1. C14 Laves phase NbFe$_2$ [P6$_3$/mmc], under biaxial strain of +2% in the (0001) plane, other dimensions fixed: PBE density of states N(E) averaged over approximately E$_F$ ± 0.4 eV 1.389 states/eV per atom, spin polarisation near the Fermi level -5.24 %, highest spin moment of any atom 1.545 μB, mean in-plane stress (negative in compression) 7.407 GPa
2. WZ gallium arsenide, -0.8% strain applied along the [1-100] axis: SevenNet-0 (machine-learned potential) frequency of the lowest Γ-point optical mode (negative values denote imaginary frequencies) 65.25 cm-1
3. orthorhombic CoWP [Pnma], +3% strain applied along the [010] axis: PBEsol mean atomic volume 12 Å^3/atom
4. GaS [R-3m]: PBE+D3(BJ) B$_0$ 35 GPa; vs experiment: GaS (P63/mmc): bulk modulus 37 GPa